Relaxed structures from a DFT study of P on Si's site next to Si on Hf's site in HfSiO4 (I41/amd)

They can include metastable forms, forms that only their symmetry keeps from distorting, and reference structures, such as a clean host or a free molecule. Many lattices were held, and may come from another functional. Learned potentials proposed many of the starting structures, and made any amorphous part.

A supercell with the defect (15 Hf, 64 O, 1 P and 16 Si atoms, charge -1), relaxed in r2SCAN:
96
Lattice="-6.5812 -6.5812 -5.9708 -6.5812 6.5812 5.9708 -6.5812 6.5812 -5.9708" pbc="T T T"
O -13.138 0.396 -10.805
Si -13.161 1.631 -9.715
O -14.504 1.662 -8.872
O -11.836 1.682 -8.819
Hf -9.896 1.674 -8.235
O -9.868 -2.841 -7.791
O -9.883 -0.417 -7.799
O -16.486 3.745 -7.807
O -9.846 3.749 -7.806
O -13.02 3.755 -7.072
Si -9.877 -1.625 -6.712
Si -16.448 4.935 -6.713
Si -9.856 4.944 -6.709
Si -12.915 1.978 -6.599
O -8.656 1.63 -6.298
O -11.052 1.844 -6.324
O -11.099 -1.642 -5.651
O -8.663 -1.627 -5.634
O -17.653 4.939 -5.613
O -15.222 4.911 -5.645
O -11.068 4.942 -5.626
O -8.648 4.939 -5.615
Hf -6.576 4.927 -5.263
Hf -6.58 -1.667 -5.229
Si -9.866 1.686 -5.222
Hf -13.145 4.937 -5.209
O -6.563 -3.736 -4.859
O -6.631 0.4 -4.813
O -13.082 2.864 -4.768
O -6.623 2.862 -4.779
O -13.15 7.012 -4.808
O -13.137 0.298 -4.582
O -9.929 0.447 -4.167
O -16.394 6.992 -4.173
O -9.93 6.99 -4.185
O -9.834 2.88 -4.12
Hf -9.883 -1.656 -3.732
Si -13.156 1.626 -3.71
Si -6.599 1.613 -3.744
Hf -16.423 4.936 -3.719
Hf -9.895 4.961 -3.714
Si -13.143 8.256 -3.746
O -7.788 -1.704 -3.291
O -5.355 -1.648 -3.325
O -14.372 4.925 -3.32
O -11.947 4.944 -3.311
O -7.75 4.908 -3.268
O -5.406 4.889 -3.271
O -7.811 1.574 -2.666
O -5.372 1.577 -2.679
O -14.375 8.248 -2.68
O -11.945 8.246 -2.653
O -14.381 1.699 -2.639
O -11.947 1.683 -2.614
Si -6.555 -1.666 -2.24
Hf -9.878 1.647 -2.233
Hf -3.29 1.649 -2.242
Si -13.162 4.933 -2.236
P -6.578 4.852 -2.248
Hf -9.798 8.242 -2.206
O -9.871 -0.425 -1.816
O -3.272 -0.422 -1.812
O -9.861 3.725 -1.812
O -9.884 6.14 -1.841
O -6.586 3.6 -1.357
O -6.592 -0.45 -1.161
O -13.16 3.727 -1.162
O -6.569 5.942 -1.216
O -13.18 6.145 -1.171
O -13.17 10.309 -1.137
Hf -6.578 1.586 -0.767
Hf -13.184 8.215 -0.766
Hf -13.16 1.647 -0.736
Si -9.864 4.947 -0.744
O -4.506 1.644 -0.361
O -8.815 8.296 -0.376
O -11.07 1.641 -0.323
O -8.645 1.639 -0.348
O -2.08 1.646 -0.324
O -11.218 8.208 -0.251
O -8.646 4.938 0.324
O -11.081 4.952 0.329
Si -9.849 1.644 0.744
Si -3.304 1.65 0.748
Si -9.938 8.24 0.743
Hf -6.579 4.993 0.761
O -6.572 2.863 1.104
O -9.808 2.876 1.794
O -3.357 2.89 1.781
O -9.863 7.022 1.836
O -9.923 9.449 1.85
Hf -9.853 4.945 2.235
O -7.802 4.872 2.669
O -5.353 4.865 2.671
Si -6.577 4.916 3.723
O -6.577 6.144 4.786

A supercell with the defect (15 Hf, 64 O, 1 P and 16 Si atoms, charge -1), relaxed in HSE06:
96
Lattice="-6.5812 -6.5812 -5.9708 -6.5812 6.5812 5.9708 -6.5812 6.5812 -5.9708" pbc="T T T"
O -13.138 0.4 -10.808
Si -13.161 1.633 -9.718
O -14.501 1.664 -8.872
O -11.841 1.685 -8.814
Hf -9.901 1.672 -8.234
O -9.868 -2.84 -7.793
O -9.882 -0.421 -7.802
O -16.482 3.747 -7.809
O -9.847 3.75 -7.808
O -13.026 3.763 -7.07
Si -9.877 -1.627 -6.713
Si -16.448 4.935 -6.713
Si -9.856 4.943 -6.709
Si -12.923 1.974 -6.6
O -8.655 1.632 -6.299
O -11.047 1.832 -6.324
O -11.095 -1.642 -5.648
O -8.665 -1.629 -5.633
O -17.652 4.937 -5.613
O -15.226 4.913 -5.642
O -11.065 4.942 -5.624
O -8.65 4.937 -5.614
Hf -6.576 4.928 -5.266
Hf -6.58 -1.665 -5.23
Si -9.863 1.685 -5.221
Hf -13.145 4.937 -5.211
O -6.563 -3.736 -4.863
O -6.63 0.403 -4.813
O -13.088 2.863 -4.767
O -6.622 2.862 -4.781
O -13.151 7.015 -4.811
O -13.135 0.301 -4.586
O -9.921 0.449 -4.163
O -16.399 6.995 -4.171
O -9.927 6.991 -4.184
O -9.836 2.877 -4.118
Hf -9.881 -1.658 -3.732
Si -13.155 1.625 -3.709
Si -6.599 1.615 -3.743
Hf -16.42 4.935 -3.72
Hf -9.898 4.961 -3.714
Si -13.145 8.256 -3.746
O -7.784 -1.7 -3.295
O -5.357 -1.647 -3.327
O -14.37 4.928 -3.322
O -11.95 4.944 -3.314
O -7.748 4.91 -3.267
O -5.408 4.891 -3.272
O -7.808 1.577 -2.663
O -5.374 1.579 -2.677
O -14.374 8.247 -2.679
O -11.948 8.244 -2.652
O -14.377 1.694 -2.636
O -11.948 1.68 -2.612
Si -6.554 -1.662 -2.241
Hf -9.877 1.646 -2.233
Hf -3.289 1.648 -2.241
P -6.578 4.849 -2.249
Si -13.163 4.934 -2.237
Hf -9.793 8.242 -2.207
O -9.869 -0.428 -1.817
O -3.274 -0.426 -1.815
O -9.862 3.727 -1.814
O -9.884 6.137 -1.843
O -6.585 3.598 -1.36
O -6.59 -0.448 -1.161
O -13.159 3.73 -1.161
O -6.566 5.933 -1.212
O -13.179 6.142 -1.169
O -13.169 10.313 -1.137
Hf -6.577 1.587 -0.767
Hf -13.184 8.215 -0.767
Hf -13.159 1.648 -0.737
Si -9.863 4.946 -0.744
O -4.502 1.642 -0.362
O -8.825 8.293 -0.379
O -11.067 1.641 -0.326
O -8.648 1.639 -0.349
O -2.083 1.644 -0.327
O -11.222 8.209 -0.249
O -8.647 4.938 0.327
O -11.077 4.952 0.331
Si -9.85 1.644 0.744
Si -3.303 1.649 0.747
Si -9.944 8.24 0.745
Hf -6.578 4.998 0.765
O -6.572 2.862 1.104
O -9.811 2.874 1.797
O -3.354 2.888 1.782
O -9.865 7.024 1.839
O -9.921 9.447 1.852
Hf -9.853 4.945 2.235
O -7.799 4.879 2.668
O -5.354 4.869 2.671
Si -6.577 4.919 3.724
O -6.576 6.141 4.79

A supercell with the defect (15 Hf, 64 O, 1 P and 16 Si atoms, charge -1), relaxed in PBEsol:
96
Lattice="-6.5812 -6.5812 -5.9708 -6.5812 6.5812 5.9708 -6.5812 6.5812 -5.9708" pbc="T T T"
O -13.144 0.398 -10.808
Si -13.165 1.637 -9.715
O -14.5 1.671 -8.843
O -11.848 1.685 -8.792
Hf -9.901 1.669 -8.22
O -9.87 -2.85 -7.798
O -9.878 -0.422 -7.81
O -16.487 3.744 -7.815
O -9.843 3.744 -7.813
O -13.069 3.751 -7.071
Si -9.876 -1.63 -6.713
Si -16.452 4.937 -6.711
Si -9.859 4.942 -6.708
Si -12.999 1.924 -6.639
O -8.637 1.629 -6.298
O -11.043 1.797 -6.343
O -11.1 -1.645 -5.641
O -8.659 -1.631 -5.626
O -17.661 4.938 -5.602
O -15.228 4.918 -5.63
O -11.075 4.938 -5.619
O -8.649 4.938 -5.603
Hf -6.577 4.93 -5.26
Hf -6.58 -1.664 -5.229
Si -9.865 1.676 -5.226
Hf -13.151 4.924 -5.214
O -6.566 -3.73 -4.866
O -6.611 0.404 -4.821
O -13.115 2.88 -4.755
O -6.606 2.867 -4.792
O -13.155 7.007 -4.819
O -13.142 0.303 -4.616
O -9.916 0.44 -4.15
O -16.407 6.992 -4.16
O -9.926 6.988 -4.168
O -9.841 2.877 -4.114
Hf -9.881 -1.652 -3.732
Si -13.158 1.626 -3.715
Si -6.591 1.619 -3.742
Hf -16.422 4.938 -3.717
Hf -9.898 4.955 -3.714
Si -13.151 8.249 -3.745
O -7.794 -1.689 -3.311
O -5.355 -1.651 -3.332
O -14.378 4.935 -3.324
O -11.944 4.946 -3.32
O -7.754 4.909 -3.272
O -5.403 4.895 -3.274
O -7.808 1.589 -2.655
O -5.366 1.589 -2.663
O -14.38 8.243 -2.664
O -14.381 1.681 -2.625
O -11.944 1.672 -2.611
O -11.945 8.241 -2.646
Si -6.564 -1.664 -2.241
Hf -9.879 1.646 -2.235
Hf -3.287 1.647 -2.24
Si -13.162 4.934 -2.237
P -6.579 4.866 -2.241
Hf -9.814 8.244 -2.211
O -9.872 -0.422 -1.823
O -3.276 -0.422 -1.823
O -9.864 3.724 -1.824
O -9.881 6.146 -1.846
O -6.584 3.62 -1.32
O -6.59 -0.443 -1.155
O -13.16 3.722 -1.155
O -6.57 5.974 -1.208
O -13.173 6.145 -1.157
O -13.168 10.306 -1.13
Hf -6.579 1.588 -0.764
Hf -13.176 8.216 -0.763
Hf -13.161 1.646 -0.739
Si -9.865 4.947 -0.743
O -8.647 1.641 -0.355
O -4.508 1.642 -0.364
O -8.773 8.307 -0.386
O -11.077 1.642 -0.333
O -2.078 1.643 -0.331
O -11.187 8.21 -0.282
O -8.643 4.935 0.332
O -11.083 4.951 0.34
Si -9.855 1.646 0.748
Si -9.914 8.243 0.738
Si -3.304 1.648 0.751
Hf -6.579 4.983 0.761
O -6.576 2.862 1.101
O -9.815 2.88 1.807
O -3.357 2.889 1.798
O -9.854 7.02 1.838
O -9.914 9.451 1.857
Hf -9.856 4.943 2.236
O -7.804 4.876 2.658
O -5.353 4.87 2.66
Si -6.578 4.918 3.724
O -6.578 6.144 4.801

A supercell with the defect (15 Hf, 64 O, 1 P and 16 Si atoms, charge -1), relaxed in RPBE:
96
Lattice="-6.5812 -6.5812 -5.9708 -6.5812 6.5812 5.9708 -6.5812 6.5812 -5.9708" pbc="T T T"
O -13.143 0.394 -10.797
Si -13.163 1.634 -9.71
O -14.495 1.667 -8.839
O -11.848 1.678 -8.791
Hf -9.904 1.668 -8.216
O -9.869 -2.854 -7.789
O -9.879 -0.419 -7.8
O -16.49 3.74 -7.803
O -9.841 3.74 -7.802
O -13.077 3.735 -7.085
Si -9.876 -1.631 -6.713
Si -16.453 4.938 -6.711
Si -9.859 4.942 -6.708
Si -13.006 1.916 -6.639
O -8.636 1.628 -6.289
O -11.056 1.79 -6.332
O -11.104 -1.644 -5.653
O -8.656 -1.63 -5.636
O -17.665 4.941 -5.613
O -15.225 4.916 -5.641
O -11.08 4.937 -5.631
O -8.647 4.94 -5.613
Hf -6.578 4.93 -5.261
Hf -6.581 -1.666 -5.227
Si -9.87 1.674 -5.227
Hf -13.153 4.921 -5.216
O -6.564 -3.729 -4.852
O -6.611 0.4 -4.811
O -13.12 2.88 -4.755
O -6.604 2.871 -4.782
O -13.155 7.003 -4.808
O -13.145 0.307 -4.619
O -9.92 0.436 -4.161
O -16.405 6.988 -4.17
O -9.926 6.985 -4.177
O -9.838 2.879 -4.126
Hf -9.881 -1.652 -3.732
Si -13.16 1.627 -3.72
Si -6.591 1.62 -3.741
Hf -16.423 4.938 -3.718
Hf -9.898 4.954 -3.715
Si -13.15 8.249 -3.744
O -7.799 -1.693 -3.3
O -5.353 -1.653 -3.32
O -14.382 4.933 -3.315
O -11.942 4.942 -3.31
O -7.76 4.912 -3.265
O -5.4 4.898 -3.267
O -7.81 1.59 -2.664
O -5.363 1.59 -2.671
O -14.382 8.243 -2.673
O -11.939 8.241 -2.654
O -14.385 1.684 -2.637
O -11.942 1.675 -2.624
Si -6.566 -1.67 -2.24
Hf -9.88 1.646 -2.237
Hf -3.286 1.647 -2.241
Si -13.163 4.933 -2.236
P -6.58 4.878 -2.238
Hf -9.809 8.242 -2.205
O -9.871 -0.419 -1.814
O -3.276 -0.418 -1.813
O -9.865 3.719 -1.814
O -9.882 6.148 -1.836
O -6.585 3.63 -1.315
O -6.591 -0.445 -1.164
O -13.161 3.719 -1.163
O -6.573 5.999 -1.218
O -13.173 6.149 -1.167
O -13.167 10.303 -1.14
Hf -6.579 1.588 -0.761
Hf -13.174 8.215 -0.763
Hf -13.16 1.646 -0.739
Si -9.867 4.946 -0.743
O -4.511 1.643 -0.354
O -8.753 8.305 -0.373
O -11.08 1.64 -0.324
O -8.644 1.643 -0.345
O -2.074 1.643 -0.32
O -11.18 8.207 -0.275
O -8.64 4.935 0.321
O -11.088 4.951 0.33
Si -9.855 1.645 0.747
Si -9.904 8.242 0.738
Si -3.303 1.648 0.751
Hf -6.58 4.985 0.755
O -6.574 2.865 1.11
O -9.818 2.883 1.797
O -3.355 2.891 1.789
O -9.849 7.016 1.828
O -9.914 9.454 1.846
Hf -9.857 4.943 2.236
O -7.808 4.875 2.666
O -5.35 4.871 2.668
Si -6.579 4.918 3.722
O -6.58 6.149 4.788
